First-principles data

triclinic V9Te8 (space group P1, No. 1) by r²SCAN → theoretical density 6.27 g/cc, energy above the lowest-energy combination of other phases 67 meV per atom, E_coh per atom 4.07 eV/atom
orthorhombic SrPd5Sn3 (space group Pnma, No. 62) by GGA-PBEsol → theoretical density 9.27 g/cc, energy above the lowest-energy combination of other phases -1 meV per atom, Fermi-level density of states 0.45 per eV per atom
tetragonal Sr2Pt7AlAs3 (space group I-4m2, No. 119) by GGA-PBEsol → theoretical density 12.56 g/cc, energy above the lowest-energy combination of other phases 12 meV per atom, Fermi-level density of states 0.35 per eV per atom
orthorhombic Sr3Mg4Ge4 (space group Immm, No. 71) by r²SCAN → theoretical density 4.05 g/cc, energy above the lowest-energy combination of other phases 14 meV per atom, E_coh per atom 3.10 eV/atom, Fermi-level density of states 0.10 per eV per atom
beta-zinc pyrovanadate (space group C2/m, No. 12) by r2SCAN+rVV10 → theoretical density 4.36 g/cc, energy above the lowest-energy combination of other phases 14 meV per atom, E_coh per atom 5.27 eV/atom
Hf2TaN4 (space group Fd-3m) by r²SCAN → theoretical density 11.09 g/cc, energy above the lowest-energy combination of other phases 104 meV per atom, E_coh per atom 7.29 eV/atom, Fermi-level density of states 0.39 per eV per atom
monoclinic La2Y3Pt4 (space group P2_1/c, No. 14) by r²SCAN → theoretical density 9.95 g/cc, energy above the lowest-energy combination of other phases -8 meV per atom, E_coh per atom 5.98 eV/atom, Fermi-level density of states 0.77 per eV per atom
monoclinic AgHg2InS4 (space group Cm, No. 8) by r2SCAN+rVV10 → theoretical density 6.27 g/cc, energy above the lowest-energy combination of other phases 42 meV per atom, E_coh per atom 2.81 eV/atom
monoclinic Ge2IrSi21O48 (space group C2, No. 5) by r²SCAN → theoretical density 3.06 g/cc, energy above the lowest-energy combination of other phases 69 meV per atom, E_coh per atom 6.23 eV/atom
Si2ON2 (space group Cmc21) by r2SCAN+rVV10 → theoretical density 2.83 g/cc, energy above the lowest-energy combination of other phases -17 meV per atom, E_coh per atom 6.29 eV/atom [expt.: density = 2.84 g/cm³ (sinoite)]
monoclinic SrCoGe2O6 (space group C2/c, No. 15) by r²SCAN → theoretical density 5.13 g/cc, energy above the lowest-energy combination of other phases 7 meV per atom, E_coh per atom 5.17 eV/atom
rutile niobium dioxide, nonmagnetic calculation by r²SCAN → theoretical density 5.87 g/cc, E_coh per atom 6.78 eV/atom, Fermi-level density of states 0.489 per eV per atom [expt.: NbO2 (rutile type, P42/mnm): density = 5.9 g/cm³; NbO2 (tetragonal, I41/a): cohesive energy = 6.9272 eV per atom (0 K)]
cubic LuHfRu2 (space group Fm-3m, No. 225) by r²SCAN → theoretical density 13.27 g/cc, energy above the lowest-energy combination of other phases 23 meV per atom, E_coh per atom 6.50 eV/atom, Fermi-level density of states 0.40 per eV per atom
Mg2HgSe3 (space group Cmc21) by r2SCAN+rVV10 → theoretical density 5.00 g/cc, energy above the lowest-energy combination of other phases 29 meV per atom, E_coh per atom 3.11 eV/atom
cubic V3Ga2N (space group P4_132, No. 213) by r²SCAN → theoretical density 7.22 g/cc, energy above the lowest-energy combination of other phases 5 meV per atom, E_coh per atom 4.77 eV/atom, Fermi-level density of states 0.45 per eV per atom [expt.: density = 7.01 g/cm³ (cubic, calculated from lattice parameter)]
cubic lutetium oxide by r²SCAN → theoretical density 9.51 g/cc, E_coh per atom 7.30 eV/atom [expt.: density = 9.41 g/cm³]